DFT results

Calculations on Cu₇Ag [Pmmm] with DFT (r2SCAN) yield an elongation of the equilibrium shape of 1.03, a flatness of the equilibrium shape of 1.05, a share of the equilibrium shape on its main form of face of 28 %, a mean surface energy of the equilibrium shape of 1.468 J/m², a formation energy of a 5 nm particle of 0.193 eV per atom and a sphericity of the equilibrium shape of 0.94. Calculations on Bi₆PuO₁₂ [R3̄] with DFT (r2SCAN) yield an elongation of the equilibrium shape of 2.09, a flatness of the equilibrium shape of 1, a share of the equilibrium shape on its main form of face of 74 %, a mean surface energy of the equilibrium shape of 0.346 J/m², a formation energy of a 5 nm particle of -1.521 eV per atom and a sphericity of the equilibrium shape of 0.85.